First-principles data

According to r2SCAN meta-GGA, Ar migration by the interstitial mechanism in HfZrO4 (Pc) (ordered ferroelectric, charge 0) (remark: r2SCAN's barrier changed by -0.35 eV from the smaller supercell to the larger, so it may not be converged in the cell's size) has a [0 0 1] migration barrier of 1.50 eV, a two-dimensional migration barrier ΔEm in the (0 1 0) plane (upper limit) of 2.23 eV and an upper bound on the 3D migration barrier of 2.81 eV.
According to r2SCAN meta-GGA, gallium diffusing interstitially in α-quartz silicon dioxide (+3 charge state) has a [0 0 1] migration barrier of 0.11 eV and an upper bound on the 3D migration barrier of 1.60 eV.